compound, symmetry, functional, formation energy [eV/atom]
Ag3SbO4, "P-43n, no. 218", MACE-MPA-0 (machine-learned potential), -0.69